Q: What does transition-state theory on HSE06-D3(BJ)//r2SCAN+rVV10 give for the reaction O-H* + HfI4 → O-HfI3* + HI at a full inhibitor layer of bis(dimethylamino)dimethylsilane (bound by SiMe2(NMe2)2 + H* → SiC4H12N* + C2H7N; 1.7 per nm²), less one molecule per cell, on amorphous HfO2 film surface with an areal OH density of 6.7/nm² (1.19 nm² cell, gas at 10 Pa) (remark: not checked against measurements; one patch of a glass that a learned potential made; other bonds change too; with estimated vibrations)?
A: The Arrhenius activation energy of desorption of the gaseous product (250 °C) is 0.69 eV and the log10 of the rate constant of desorption of the gaseous product in s⁻¹ (250 °C) is 8.8.

Q: What does HSE06 on r2SCAN geometries give for SiO2 in P3_121, No. 152 (α-quartz structure, in biaxial tension in (0001), equal strains in the plane, free along its normal) (remark: not checked against measurements; in r2SCAN an instability sets in before the peak)?
A: The ideal biaxial strength (estimated at r2SCAN's peak strain) is 58.6 GPa.

Task: estimate the r2SCAN result for an O atom (bonded to 2 In, 1 Ga and 1 Zn; 2.96 Å from the defect) at interstitial H (charge -1; as H on metal; nearest metals Ga at 1.6 Å, In at 2.5 Å, In at 2.8 Å, In at 3.1 Å and Ga at 3.2 Å) in amorphous InGaZnO4 (remark: not checked against measurements; a learned potential made the glass; usually not the lowest form at this charge; without the cell's charged background, about 0.2 eV higher per unit of positive charge; with the core hole its sign may differ).
Answer: initial-state O 1s binding-energy shift (relative to its element's mean in the defect-free film) 0.04 eV and initial-state O 1s binding-energy shift (relative to the same atom without the defect) -0.03 eV

Q: What does r2SCAN+rVV10//rev-vdW-DF2 give for NH3 adsorbed on the Mo(110) surface precovered with 2.9 × 10^14 (CH3)3CN/cm² (1.75 nm² cell) (remark: the same calculation in rev-vdW-DF2 missed its lab check on clean surfaces)?
A: The adsorption energy (negative if bound) is -0.88 eV.

Q: What does r2SCAN+rVV10 give for CoCp2 adsorbed on Ru(0001), with a quarter layer of O in hcp hollows (2×2) (coverage 0.99 per nm², intact)?
A: The net Bader charge on the adsorbate is 0.45 e, the work function change on adsorption is -2.44 eV and the magnitude of the adsorbate's Hirshfeld spin moment is 0.00 μB.

Task: estimate the PBEsol result for O atoms randomly occupying interstitial sites in TaSi2 in P6_222, No. 180 (3.2 per 100 lattice sites) (remark: the interstitials may not be on their most stable site).
Answer: typical distance from O to the nearest O 4.52 Å, typical distance from O to the nearest Ta 2.24 Å, typical distance from O to the nearest Si 1.69 Å, typical distance from Ta to the nearest Ta 3.22 Å, typical distance from Ta to the nearest Si 2.60 Å and typical distance from Si to the nearest Si 2.55 Å

Task: estimate the DD-r2SCAN result for tellurium on a lattice site in Si (net spin 0 μB at charge +2 and 1 μB at charge +1).
Answer: transition level above valence band (+2/+1) 0.67 eV and transition level below conduction band (+2/+1) 0.48 eV
When Si (Fd-3m) is measured, the defect level above the valence band is 0.73 eV (for Te, double donor, Te+/Te2+ (A-center), optical threshold, approximate, photo-ESR) and the defect level below the conduction band is 198.8 meV (for Te, double donor, 0/+, isolated, ground state 1s(A1)).

Q: What does r2SCAN+rVV10//rev-vdW-DF2 give for the reaction 8/3 MoSi2(s) + Mo(CO)6(g) → 3 SiO2(s) + 11/3 MoC(s) + 7/3 SiC(s) (remark: this method missed its lab check, putting depositions too far uphill)?
A: The electronic reaction energy is -17.69 eV, the reaction free energy with each gas at 1 bar (200 °C) is -15.62 eV, the reaction free energy with each gas at 1 bar (300 °C) is -15.19 eV and the reaction free energy with each gas at 1 bar (400 °C) is -14.76 eV.

Task: estimate the r2SCAN ΔSCF result for an O atom (of a hydroxyl; neighbours Zn at 2.03 Å (which has 4 O), Zn at 2.07 Å (4 O), In at 2.27 Å (6 O); H at 0.988 Å; 0.99 Å from the defect) at interstitial H (charge +1; as a hydroxyl; nearest metals Zn at 2.2 Å, Zn at 2.5 Å, Zn at 2.5 Å, In at 2.7 Å and Zn at 3.1 Å) in amorphous phase of In-Ga-Zn-O with 1:1:2 cation stoichiometry (remark: a learned potential made the glass; without the cell's charged background, about 0.2 eV higher per unit of positive charge).
Answer: core-level O 1s binding-energy shift (relative to its element's mean in the defect-free film) 1.64 eV